bare Co(0001) surface, reaction [C4H7O]* + MoCl5 → Cl* + [C4H7O]MoCl4* at a full inhibitor layer of butanal (bound by butanal → C4H7O* + ½ H2; 6.1 per nm²), 1.47 nm² cell, gas at 10 Pa by transition-state theory on optB88-vdW//r2SCAN+rVV10 (remark: not checked against measurements; a structure isn't fully relaxed; an upper limit; from a constrained structure, not a true saddle; the adsorbed precursor is ionized, so this holds only at about one per cell; the top may be a constrained point on the way into the layer; the true top may be higher; with estimated vibrations) → log10 of the rate constant from the adsorbed state in s⁻¹ at 400 °C -15.7
bare Cu(111), reaction [C6H6N]* + AlHMe2 → Me* + [C6H6N]AlHMe (AlHMe2 = hydridodimethylaluminium) at a full inhibitor layer of aniline (bound by aniline → C6H6N* + ½ H2; 5.4 per nm²), 1.48 nm² cell, gas at 10 Pa by transition-state theory on rev-vdW-DF2//r2SCAN+rVV10 (remark: not checked against measurements; a lower path may exist; an inhibitor lifts off the surface, over an unknown barrier; from a constrained structure, not a true saddle; includes a rearrangement of the surface; its electronic state is in doubt; the top may be a constrained point on the way into the layer; with estimated vibrations) → log10 of the rate constant from the adsorbed state in s⁻¹ at 250 °C -21.6
bare W(110) surface, reaction Hf(NMe2)4 → Hf(NMe2)3* + NMe2* (Hf(NMe2)4 = tetrakis(dimethylamido)hafnium) at a full inhibitor layer of acetone (bound by acetone → C3H5O* + ½ H2; 4.7 per nm²), less one molecule per cell,, 1.48 nm² cell, gas at 10 Pa by transition-state theory on rev-vdW-DF2//r2SCAN+rVV10 (remark: not checked against measurements; from a constrained structure, not a true saddle; with estimated vibrations) → log10 of the rate constant from the adsorbed state in s⁻¹ at 250 °C -1.9
OH-terminated amorphous SiO2 (4.1 OH nm⁻²), reaction O-H* + Ru(acac)3 → O-Ru(acac)2* + Hacac (Ru(acac)3 = tris(acetylacetonato)ruthenium) at a full inhibitor layer of acetic acid (bound by AcOH + OH* → C2H3O2* + H2O; 3.4 per nm²), less one molecule per cell,, 1.45 nm² cell, gas at 10 Pa by transition-state theory on rev-vdW-DF2//r2SCAN+rVV10 (remark: not checked against measurements; crowded by its periodic images; from a constrained structure, not a true saddle; one patch of a glass that a learned potential made; the slab has a lower form; the top may be a constrained point on the way into the layer; with estimated vibrations) → log10 of the rate constant from the adsorbed state in s⁻¹ at 250 °C -6.1
bare Ru(0001), reaction Ru(tmm)(CO)3 → C7H5O3Ru* + H* (by C-H scission; Ru(tmm)(CO)3 = tricarbonyl(trimethylenemethane)ruthenium) at a full inhibitor layer of 1,2-ethanedithiol (bound by ethanedithiol → C2H5S2* + ½ H2; 3.2 per nm²), 1.57 nm² cell, gas at 10 Pa by transition-state theory on rev-vdW-DF2//r2SCAN+rVV10 (remark: not checked against measurements; with estimated vibrations) → log10 of the rate constant from the adsorbed state in s⁻¹ at 250 °C 2.3
hydroxylated monoclinic ZrO2(-111), with 4.5 bridging OH per nm², carrying the product of O-H* + MoOCl4 → O-MoOCl3* + HCl, reaction MoOCl3* + H2 → MoHCl3(OH)*, 1.33 nm² cell, gas at 10 Pa by transition-state theory on HSE06-D3(BJ)//r2SCAN+rVV10 (remark: not checked against measurements; with estimated vibrations) → log10 of the rate constant from the adsorbed state in s⁻¹ at 250 °C -6.5
OH-terminated amorphous HfO2 (6.7 OH nm⁻²), reaction O-H* + HfCpCl3 → O-Hf(C5H5)Cl2* + HCl (HfCpCl3 = trichloro(cyclopentadienyl)hafnium) at a full inhibitor layer of aniline (bound by aniline + OH* → C6H6N* + H2O; 4.2 per nm²), less one molecule per cell,, 1.19 nm² cell, gas at 10 Pa by transition-state theory on optB88-vdW//r2SCAN+rVV10 (remark: not checked against measurements; from a constrained structure, not a true saddle; one patch of a glass that a learned potential made; the true top may be higher; with estimated vibrations) → log10 of the rate constant from the adsorbed state in s⁻¹ at 250 °C 1.6
amorphous Si3N4 with 4.3 NH2 and 4.3 NH per nm², reaction N-H* + HfCp(NMe2)3 → N-Hf(C5H5)(NMe2)2* + HNMe2 (HfCp(NMe2)3 = (cyclopentadienyl)tris(dimethylamido)hafnium) at a full inhibitor layer of octylphosphonic acid (bound by OctPO3H2 + NH2* → PC8H18O3* + NH3; 4.3 per nm²), less one molecule per cell,, 1.16 nm² cell, gas at 10 Pa by transition-state theory on optB88-vdW//r2SCAN+rVV10 (remark: not checked against measurements; from a constrained structure, not a true saddle; its edge-sharing tetrahedra may be unusually reactive; one patch of a glass that a learned potential made; the reference layer relaxed to a lower form; the slab has a lower form; with estimated vibrations) → log10 of the rate constant from the adsorbed state in s⁻¹ at 250 °C -52.3